Formula & Space group & System & Functional & Remark & Density of states within about 0.4 eV of the Fermi level [states/eV per atom] \\
\hline
Rb2TcF6 & P-3m1 & neutral Rb interstitial, 27-atom cell & PBEsol & doubtful: the average over energy may be far from the value at the Fermi level itself, and can even change the other way & 0.898 \\
orthorhombic ruthenium diboride & - & Si dopant on a Ru site, 1 of 8 replaced & TM & - & 0.257 \\